Calculated properties

[HSE06 hybrid DFT] wurtzite GaN (space group P63mc), Fe on Ga's site next to Si on Ga's site, in its lowest form at each charge (remark: not checked against measurements): E(0/+) - E_VBM = 2.17 eV, dε(+1/0)/dP, referenced to the VBM = 8 meV/GPa, pressure coefficient of EC − ε(+1/0) = 30 meV/GPa
[r2SCAN meta-GGA] alpha-quartz SiO2 (space group P3221), Sn on Si's site next to a vacancy of Si, net spin 1 μB at charge -1 and 0 μB at charge -2, in a metastable form at charge -2 (remark: the same atoms are lower as another defect; it has rearranged away from the named sites; this method missed its lab check): E(2-/-) - E_VBM = 2.95 eV, E_CBM - E(2-/-) = 3.66 eV
[r2SCAN meta-GGA] zinc-blende GaP (space group F-43m), Zn on Ga's site next to a vacancy of P, in its lowest form at each charge (remark: not checked against measurements): E(0/2+) - E_VBM = 0.16 eV, dε(+2/0)/dP, referenced to the VBM = -80 meV/GPa, pressure coefficient of EC − ε(+2/0) = 61 meV/GPa
[HSE06 hybrid DFT] CdTe, Nb substituting for Cd, net spin 1 μB at charge +2 and 2 μB at charge +1: E(+/2+) - E_VBM = 0.11 eV, E_CBM - E(+/2+) = 1.41 eV
[DD-r²SCAN] sapphire (Al2O3), La–vacancy defect pair (La_Al–V_O), net spin 1 μB at charge +1 and 0 μB at charge 0: E(0/+) - E_VBM = 5.91 eV, E_CBM - E(0/+) = 4.24 eV
[DD-r²SCAN] monoclinic HfO2, C–La defect pair (C_O–La_Hf), on the O site with 4 Hf neighbours at a mean 2.20 Å, net spin 1 μB at charge 0 and 0 μB at charge -1: E(-/0) - E_VBM = 3.75 eV, E_CBM - E(-/0) = 2.83 eV
[DD-r²SCAN] Si, Pt–Se defect pair (Pt_Si–Se_Si), net spin 1 μB at charge +1 and 2 μB at charge 0 (remark: the spin is unsure): E(0/+) - E_VBM = 0.67 eV, E_CBM - E(0/+) = 0.47 eV
[r2SCAN meta-GGA] 4H-SiC, Ga–S defect pair (Ga_Si–S_C), in its lowest form at each charge (remark: its two charges lie on unlike sites or axes; not checked against measurements): E(0/+) - E_VBM = 2.39 eV, dε(+1/0)/dP, referenced to the VBM = 5 meV/GPa, pressure coefficient of EC − ε(+1/0) = -3 meV/GPa
[DD-RSH-CAM] α-quartz GeO2 (space group P3121), Au interstitial defect (remark: a lower state may be missing; spin-orbit coupling matters here, and is left out; less sure for a partly filled d or f shell; the host's gap may be too wide; this method missed its lab check): E(+/2+) - E_VBM = 2.81 eV, E_CBM - E(+/2+) = 5.57 eV, E(-/+) - E_VBM = 6.36 eV, E_CBM - E(-/+) = 2.01 eV
[DD-RSH-CAM] cristobalite-like GeSe2 (space group I-42d), F substituting for Se (remark: a charge may not be stable; this method missed its lab check): E(3-/-) - E_VBM = 2.63 eV, E_CBM - E(3-/-) = 0.22 eV
[r2SCAN meta-GGA] bixbyite Y2O3, Y monovacancy, on the Y site with 6 O neighbours at a mean 2.28 Å, net spin 1 μB at charge -2 and 0 μB at charge -3 (remark: one charge is never the lowest (negative U); this method missed its lab check): E(3-/2-) - E_VBM = 0.88 eV, E_CBM - E(3-/2-) = 3.79 eV
[HSE06 hybrid DFT] ordered AlSb0.125As0.875 (space group F-43m), H interstitial defect, an ordered alloy (remark: a lower state may be missing): E(-/+) - E_VBM = 0.67 eV, E_CBM - E(-/+) = 0.99 eV
[HSE06 hybrid DFT] Mg3CdTe4 (space group P-43m), Bi on Te's site, an ordered alloy (remark: spin-orbit coupling matters here, and is left out; the host's gap may be too narrow; not checked against measurements): E(-/0) - E_VBM = 1.13 eV, E_CBM - E(-/0) = 1.62 eV
[HSE06 hybrid DFT] InP, Cr substituting for In, net spin 2 μB at charge +1 and 3 μB at charge 0 (remark: may be a broken-symmetry spin state): E(0/+) - E_VBM = 0.20 eV, E_CBM - E(0/+) = 1.14 eV; vs measured: InP (F-43m): defect level above the valence band 0.56 eV (for Cr, donor, isolated substitutional, temperature-dependent Hall), defect level above the valence band 0.56 eV (for Cr, donor, Cr4+/Cr3+, temperature-dependent Hall effect)
[HSE06 hybrid DFT] AlN, Mg–Ti defect pair (Mg_Al–Ti_Al), in its lowest form at each charge (remark: its two charges lie on unlike sites or axes; not checked against measurements): E(-/0) - E_VBM = 4.09 eV, dε(0/-1)/dP, referenced to the VBM = 15 meV/GPa, pressure coefficient of EC − ε(0/-1) = 28 meV/GPa
[HSE06 hybrid DFT] monoclinic ZrO2, C interstitial defect, net spin 1 μB at charge +1 and 0 μB at charge 0 (remark: one charge is never the lowest (negative U)): E(0/+) - E_VBM = 3.63 eV, E_CBM - E(0/+) = 1.66 eV